DFT results

With r2SCAN+rVV10, we obtain for SrCa$_{2}$LaSe$_{4}$ [P2/m] an ε″ (interband, 3 eV) of 0.28 and an ε″ (interband, 5 eV) of 7.0.